Calculated properties

Task: estimate the r2SCAN, with HSE06's ε∞ result for Gd3LuGe4O14 (space group R-3m).
Answer: ε(0) 19.6

Q: What does HSE06 give for 2H-MoSe2?
A: The minimum vertical separation between the two lowest conduction bands near the CBM (HSE06, up to 5 eV) is 0.62 eV and the limited electron density-of-states effective mass (HSE06) is 1.79 m_e.

Task: estimate the PBEsol result for MgHfGa2 (space group P4/mmm).
Answer: total magnetic moment per atom 0.00 μB/atom

Q: What does r2SCAN+U give for Cr3Rh2O12 (space group P21/c)?
A: The ρ is 3.91 g/cm^3 and the energy relative to the most stable decomposition products is 44 meV per atom.

Task: estimate the r2SCAN+U result for Co3(C2O4)(SeO3)2 (space group C2/m).
Answer: volume 12.3 Å³ per atom

Q: What does r²SCAN give for TlAlSiO4 (space group P63)?
A: The total magnetic moment per atom is 0.00 μB/atom.

Task: estimate the r2SCAN+rVV10 result for the (302) PtGeTe surface (space group P213).
Answer: surface energy σ 1.27 J/m²

Q: What does r2SCAN+rVV10 give for the (01-11) NaSc2S3 surface (space group P-3m1)?
A: The workfunction is 2.99 eV.